Computed values

Crystal; Space group; Case; lab value; Functional; Result
Ti₄NiP; P4/mcc; -; -; DFT-r2SCAN; "density 5.31 g/cm³; energy above the convex hull of competing phases 106 meV per atom; crystal binding energy relative to isolated atoms 5.11 eV per atom; density of states at the Fermi energy 0.93 per eV per atom"
Nb₃S₅; P1; -; -; DFT-PBE; "density 4.94 g/cm³; energy above the convex hull of competing phases -13 meV per atom; crystal binding energy relative to isolated atoms 5.70 eV per atom; density of states at the Fermi energy 0.07 per eV per atom"
Hf₅Sn₃N; P6₃/mcm; -; -; DFT-PBEsol; "density 12.45 g/cm³; density of states at the Fermi energy 0.43 per eV per atom"
Rb₂PdI₄; P4/mmm; -; -; r2SCAN+rVV10; "density 4.24 g/cm³; energy above the convex hull of competing phases 20 meV per atom; crystal binding energy relative to isolated atoms 2.78 eV per atom"
Li₇N₂I; Fd-3m; -; -; DFT-r2SCAN; "density 2.53 g/cm³; energy above the convex hull of competing phases 15 meV per atom; crystal binding energy relative to isolated atoms 2.83 eV per atom"
NaCoTi2O6; Cm; no spin; -; r2SCAN+U; density 3.64 g/cm³
CsPb₂O₄; P2/m; spin polarisation off; -; DFT-r2SCAN; "density 6.82 g/cm³; crystal binding energy relative to isolated atoms 3.64 eV per atom; density of states at the Fermi energy 0.21 per eV per atom"
NaZn₄TlSb₄; I4; -; -; DFT-r2SCAN; "density 6.27 g/cm³; energy above the convex hull of competing phases 49 meV per atom; crystal binding energy relative to isolated atoms 2.05 eV per atom; density of states at the Fermi energy 0.50 per eV per atom"
Ba₂P₂Se₆; P2₁/c; -; -; r2SCAN+rVV10; "density 4.70 g/cm³; energy above the convex hull of competing phases -72 meV per atom; crystal binding energy relative to isolated atoms 3.99 eV per atom"
RbLiMoO₄; P6₃; -; -; DFT-PBE; "density 3.15 g/cm³; energy above the convex hull of competing phases 7 meV per atom; crystal binding energy relative to isolated atoms 5.21 eV per atom"
TaNi₂B₂; I4/mmm; -; -; DFT-r2SCAN; "density 11.08 g/cm³; crystal binding energy relative to isolated atoms 6.48 eV per atom; density of states at the Fermi energy 0.409 per eV per atom"
CaNi₃O₆; C2/m; -; -; DFT-r2SCAN; "density 4.56 g/cm³; energy above the convex hull of competing phases -8 meV per atom; crystal binding energy relative to isolated atoms 4.82 eV per atom"
AgSrTeF; P4/nmm; -; -; DFT-r2SCAN; "density 6.24 g/cm³; energy above the convex hull of competing phases -20 meV per atom; crystal binding energy relative to isolated atoms 4.11 eV per atom"
AgHgMnCl₅; Cc; -; -; r2SCAN+rVV10; "density 4.71 g/cm³; energy above the convex hull of competing phases 36 meV per atom; crystal binding energy relative to isolated atoms 2.82 eV per atom"
ScV4C5; R-3m; -; -; DFT-r2SCAN; "density 5.41 g/cm³; energy above the convex hull of competing phases 79 meV per atom; crystal binding energy relative to isolated atoms 6.62 eV per atom; density of states at the Fermi energy 0.42 per eV per atom"
Fr₂PdBr₂Cl₂; Pmm2; -; -; r2SCAN+rVV10; "density 4.61 g/cm³; energy above the convex hull of competing phases 18 meV per atom"
anti-Ruddlesden-Popper Sr₄Sb₂O; -; -; -; r2SCAN+rVV10; "density 4.79 g/cm³; energy above the convex hull of competing phases -78 meV per atom; crystal binding energy relative to isolated atoms 4.16 eV per atom"
Ba₂Co₂O₅; Pmma; -; -; r2SCAN+U; density 5.35 g/cm³
TlAuS₂; Pnnm; -; -; DFT-r2SCAN; "density 7.28 g/cm³; energy above the convex hull of competing phases 28 meV per atom; crystal binding energy relative to isolated atoms 3.09 eV per atom"
InO(OH); Pmn2₁; -; density = 6.25 g/cm³ (X-ray density); r2SCAN+rVV10; "density 6.18 g/cm³; energy above the convex hull of competing phases -10 meV per atom; crystal binding energy relative to isolated atoms 4.30 eV per atom"
spinel Co2TiO4; Fd-3m; -; density = 5.12 g/cm³ (spinel, X-ray density); r2SCAN+U+rVV10; "density 5.10 g/cm³; energy above the convex hull of competing phases 31 meV per atom"
BaSrPBr; R3m; -; -; DFT-r2SCAN; "density 4.02 g/cm³; energy above the convex hull of competing phases 7 meV per atom; crystal binding energy relative to isolated atoms 3.97 eV per atom"
RbNaLi₃Br₅; P2₁; -; -; DFT-r2SCAN; "density 2.88 g/cm³; energy above the convex hull of competing phases 39 meV per atom; crystal binding energy relative to isolated atoms 3.09 eV per atom"
BiIn2Te2; P-3m1; -; -; r2SCAN+rVV10; "density 6.31 g/cm³; energy above the convex hull of competing phases 24 meV per atom; crystal binding energy relative to isolated atoms 2.90 eV per atom"